rock-salt PbSe (Fm-3m), interstitial Na by r2SCAN+rVV10 => Bader charge on Na for defect charge state q = +1 0.81 e
PbZrO3 (Pbam), interstitial Na by DFT-r2SCAN => Bader charge on Na for defect charge state q = +1 0.82 e